DFT results

Ga dangling bond (backed by two As and one O) with Mg in place of the Ga near the interface of Al2O3 on cation-terminated In0.5Ga0.5As(001), In₀.₅Ga₀.₅As side, 0.4 Å from interface 1, i.e. the upper (001) face of In₀.₅Ga₀.₅As with cation termination meeting Al₂O₃
functional: HISS
remark: one site in one model; a hybrid's energy for a metal is a doubtful reference; not checked against measurements
passivation reaction energy (negative if exothermic) exchanging atoms with hcp Mg and α-Ga (Fermi level at mid-gap of In0.5Ga0.5As): -1.56 eV